Calculated properties

crystal & space group & system & theory & Debye temperature from elastic constants [K] & measured \\
\hline
TiRhCu2Ni2 & Imm2 & - & PBEsol & 461.3 & - \\
ordered Ga0.8Al0.2As & I-4 & - & GFN1-xTB (tight binding) & 275.7 & - \\
LaZn4Ga2 & Cmmm & at 5 gigapascals & PBEsol & 332.8 & - \\
NiTi2S4 & C2/m & - & r2SCAN & 483.9 & - \\
Ca2PdH4 & I4/mmm & - & SOGGA11 & 407.8 & - \\
gamma-TiAl & P4/mmm & - & PBEsol & 559.5 & - \\
Ba2PdSe & R-3m & - & r2SCAN & 186.2 & - \\
Sc6GeTe3Se2 & C2/m & - & PBEsol & 338.7 & - \\
WNi3 & Pmmn & - & HSE03 & 423.9 & - \\
Rh6PdPt & Cmmm & - & PBEsol & 452.9 & - \\
Sr10N4SeS3 & P1 & - & HSE06 & 284.3 & - \\
In3Ga2AlP6 & Pm & - & PET-OMat-S (machine-learned potential) & 353.2 & - \\
rock-salt CdO & - & - & r2SCAN & 365.3 & Debye temperature = 255 K (NaCl structure, diffraction, neutral-atom scattering factors, X-ray Debye-Waller factors) \\
Sr2CdZnO2Se2 & P3m1 & - & HSE06 & 273.1 & - \\
NiMoCl6 & R-3 & - & HSE06 & 312.8 & - \\